Computed values

Within r2SCAN, NdMn2Si2 in I4/mmm, tetragonal is found to have a mass density of 5.80 g cm⁻³, a formation energy with respect to competing phases of -82 meV/atom and a DOS(EF) of 0.63 per eV per atom. Within r2SCAN, Cs5Ca10Br2Cl2F21 in C2, monoclinic is found to have a net magnetic moment μ of 0.00 Bohr magnetons per atom. the (010) C24H20O2N8S16 surface in P-1, triclinic was studied in r²SCAN+rVV10, where its surface energy equals 0.11 J m-2. MgCoCuZn2As3 in Pmm2, orthorhombic was studied in r²SCAN+rVV10, where its formation enthalpy equals -0.20 eV/atom. Within r2SCAN, HfRu5Cu2 in Pma2, orthorhombic (remark: the magnetic order is undecided) is found to have a net magnetic moment μ of 0.01 Bohr magnetons per atom. Within PBEsol+DMFT at 600 K with a fixed double counting, Nb3Fe8Zn in P3m1, trigonal (double counting: fixed, bands: pbesol, kelvin: 600) is found to have a smaller of the magnetic-ion shares of the valence and conduction band edge states in DMFT, taken as 0 when no gap exists or a wide band sets it of 0.00 %. Within r2SCAN, Ni3In2O6 in C2/m is found to have a mass density of 6.81 g cm⁻³, a formation energy with respect to competing phases of 112 meV/atom and a cohesive energy of the solid of 4.62 eV/atom. Within r²SCAN+rVV10, CdMn3Se4 in Pmma, orthorhombic is found to have a mass density of 6.02 g cm⁻³, a formation energy with respect to competing phases of 42 meV/atom and a cohesive energy of the solid of 3.65 eV/atom. Na5Nd3Bi2O10 in P-1, triclinic was studied in HSE06 (remark: 4f levels left out), where its computed electronic band gap equals 3.65 eV. ScTiSbO6 in P42nm was studied in r²SCAN+rVV10, where its net magnetic moment μ equals 0.00 Bohr magnetons per atom. BaNi2Cl6 in P-1 was studied in r²SCAN+U, where its formation enthalpy equals -1.65 eV/atom. Within r²SCAN+U, MnInO2(BO3) in P3c1, trigonal is found to have a V/N of 10.0 A^3/atom.